DFT results

transition-state theory on r2SCAN+rVV10 gives the reaction aniline → NHPh* + H* (by N-H scission, opening one of the surface's Si-O bonds) on amorphous SiO₂ with a surface F density of 4.1 nm⁻² (1.45 nm² cell, gas at 10 Pa) (remark: this method missed its lab check on sticking probabilities; one patch of a glass that a learned potential made; the product can fall back, so it assumes a further step that takes 1 s; the slab has a lower form; with estimated vibrations) a log10 of the net turnover frequency in s⁻¹ at 150 °C, neglecting competing reactions of -11.3, a log10 of the net turnover frequency in s⁻¹ at 250 °C, neglecting competing reactions of -11.9, a log10 of the net turnover frequency in s⁻¹ at 350 °C, neglecting competing reactions of -12.2 and a log10 of the net turnover frequency in s⁻¹ at 450 °C, neglecting competing reactions of -12.5.